According to RPBE//r2SCAN+rVV10, the etch step (*O)3Si(SH) + H2O(g) → (*O)2Si(OH)(SH) + *OH (H2O breaking the Si-O back bond) on α-cristobalite SiO2(101) slab terminated by 4.9 single Si–OH groups per nm² of surface (supercell cross-section 1.63 nm²) (remark: r2SCAN+rVV10 missed its lab check on barriers) has an E(TS) − E(adsorbed reactants) of 1.97 eV, an E(TS) − E(separated reactants) of 1.67 eV and a ΔE‡_rev of 0.02 eV.

According to RPBE//r2SCAN+rVV10, the etch step (*Si)SiF3 + HF(g) + H2O(g) → *SiH + H2O(g) + SiF4(g) (HF breaking the last Si-Si back bond, with H2O as the proton's relay; once the site has reacted with 2 HF) on Si(111) capped by a monolayer of H, one on each topmost Si (1.15 nm^2 surface supercell) (remark: r2SCAN+rVV10 missed its lab check on barriers; a lower path may exist) has a forward activation barrier starting from the adsorbed reactant of 1.17 eV, an energy of the transition state relative to the isolated reactants of 0.90 eV, an E_TS − E_products(ads) of 1.81 eV and an overall activation barrier including product desorption (maximum energy increase from any state to a subsequent one) of 1.43 eV.

According to r2SCAN on r2SCAN+rVV10 geometries, the reaction Si-H + H2O → Si-OH + H2 of one molecule with one Si-H bond in amorphous silicon nitride with excess silicon and 13 at.% incorporated H (SiN:H, simulated as Si52N56H16) (at the bond with the lowest-energy activated complex found) (remark: barely checked against measurements; the glass is a bond-switching model; probably about 0.2 eV too low, to judge by coupled cluster on molecules) has a transition-state energy above the molecule's lowest state beside the bond of 0.66 eV.

According to optB88-vdW//r2SCAN+rVV10, the reaction RuCp2 → Ru(C5H5)* + C5H5* (RuCp2 = bis(cyclopentadienyl)ruthenium) on amorphous Al2O3 surface with an OH density of 7.2 nm⁻² (simulation cell cross-section 1.11 nm²) (remark: r2SCAN+rVV10 missed its lab check on barriers; a higher saddle may lie on the way; one patch of a glass that a learned potential made; the saddle covers only part of the step; the saddle may be that of another motion; the slab has a lower form) has an E_TS − E_IS, with the adsorbed state as initial state (IS) of 3.32 eV and an apparent barrier (transition state vs. separated reactants) of 2.30 eV.

According to rev-vdW-DF2//r2SCAN+rVV10, the etch step (*Ge)(*GeH)(*Si)Si(OH) + H2O(g) + H2O(g) → (*Ge)(*Si)Si(OH)2 + *GeH2 + H2O(g) (H2O breaking the Si-Ge dimer bond, with a second H2O as the proton's relay) on Si0.5Ge0.5(100), with OH on each dimer's Si and H on its Ge, on alternate sides of the row (at the Si that starts bonded to O at 1.66, Si at 2.36, Ge at 2.40 and Ge at 2.46 Å, whose 2.46 Å bond breaks, 1.22 nm² cell) (remark: r2SCAN+rVV10 missed its lab check on barriers; a higher saddle may lie on the way; one random arrangement of the alloy) has an E(TS) − E(adsorbed reactants) of 1.00 eV, an E(TS) − E(separated reactants) of -0.23 eV and a transition-state energy relative to the adsorbed products of 1.31 eV.

According to ωB97M-V//r2SCAN+rVV10, the reaction Hf(NEtMe)4 → Hf(NEtMe)3* + NEtMe* (dissociative adsorption) on bare m-HfO2(-111) (periodic surface cell, 1.31 nm²) (remark: r2SCAN+rVV10 missed its lab check on barriers; a higher saddle may lie on the way; a lower path may exist; a more strongly bound state lies off this path; crowded by its periodic images; the saddle covers only a later part of the step) has a surface reaction barrier from the adsorbed reactant, E_act of 0.74 eV and a ΔE‡_overall, largest rise from any state to a subsequent one of 0.74 eV.

At the r2SCAN+rVV10 level, the ligand transfer F* + SiHCl(CH3)2 → Cl* + SiHF(CH3)2, which hands Cl to a top In atom (originally bonded to 3 O and 3 F) on bixbyite-structure In2O3(111) fluorinated to 3.4 F per nm² (1.78 nm^2 surface supercell) (remark: this method missed its lab check on barriers) shows a forward activation barrier starting from the adsorbed reactant of 0.81 eV, an energy of the transition state relative to the isolated reactants of 0.30 eV, an E_TS − E_products(ads) of 1.74 eV and an overall activation barrier including product desorption (maximum energy increase from any state to a subsequent one) of 0.81 eV.

According to rev-vdW-DF2//r2SCAN+rVV10, the reaction Mo(C6H6)2 → C12H11Mo* + H* (by C-H scission) at a full inhibitor layer of acetylacetone (enol) (bound by Hacac → C5H7O2* + ½ H2; 3.3 per nm²) on bare Mo(110) (1.54 nm² cell) (remark: not checked against measurements; a spectator ligand has slipped on or left its metal) has an E_TS − E_IS, with the adsorbed state as initial state (IS) of 3.34 eV.